Computed values

bare tungsten(110), reaction HfCp(NMe2)3 → C11H22HfN3* + H* (by C-H scission; HfCp(NMe2)3 = (cyclopentadienyl)tris(dimethylamido)hafnium) at a full inhibitor layer of 3-hexyne (bound by hexyne → C6H9* + ½ H2; 3.4 per nm²), 1.48 nm² cell, gas at 10 Pa
functional: transition-state theory on rev-vdW-DF2//r2SCAN+rVV10
remark: not checked against measurements; with estimated vibrations
Ea(from adsorbed state, 250 °C) in the Arrhenius rate law: 2.57 eV
lg(k/s⁻¹) for the reaction starting from the adsorbed state, 250 °C: -16.5
base-10 logarithm of the reactive sticking coefficient, 250 °C: -29.9

beta-brass (CuZn) in Pm-3m
functional: PBEsol + Boltzmann transport with electron-phonon scattering
remark: the same calculation in r2SCAN missed its lab check
ρph(295 K): 4.17 μΩ cm
electron mean free path λ at 295 K, from the ρλ product and the phonon-limited resistivity: 16.9 nm